DFT results

When a Ga atom (bonded to 5 O at 1.84 to 2.11 Å) in amorphous phase of In-Ga-Zn-O with 1:4:1 cation stoichiometry (defect-free, melt-quenched sample 6) is calculated with LAK on r2SCAN geometries (remark: such values missed their lab check; a learned potential made the glass), the C_Q (e²qQ/h) of ⁷¹Ga is 20.2 MHz. We ran DFT (r2SCAN) on a Ga atom (bonded to 4 O; 3.95 Å from the defect) at an O vacancy (charge 0; the missing O was bonded to 3 Ga; nearest metals Ga at 1.5 Å, Ga at 1.5 Å, Ga at 2.0 Å, Ga at 3.2 Å and Zn at 3.3 Å) in amorphous gallium-zinc oxide (5:1 Ga:Zn) (remark: such values missed their lab check; a learned potential made the glass) and found that its C_Q (e²qQ/h) of ⁷¹Ga is -22.2 MHz and its EFG asymmetry parameter η is 0.81.